DFT results

Calculations on Zn3Ge5 (space group R-3m) with MACE-MPA-0 (machine-learned potential) (remark: doubtful: it relaxed to a cell whose proportions differ from the given one's by over 8%) yield a formation energy of 0.22 eV/atom.